[GGA-PBEsol] L12 PdAu3 (Pm-3m), neutral Pd on the Au site (Pd(Au)), 32-atom cell, Au-rich growth conditions: formation energy E_f = 0.33 eV